Computed values

formula & space group & case & theory & remark & log₁₀ solubility of He (He/host atomic ratio) at 100 °C & log₁₀ solubility of He (He/host atomic ratio) at 400 °C & log₁₀ solubility of He (He/host atomic ratio) at 800 °C \\
\hline
TaC & Fm-3m & interstitial He, under 1 bar of He, if no compound forms & r2SCAN+rVV10 on rescaled r2SCAN geometries & not checked against measurements & -87.5 & -51.4 & -34.7 \\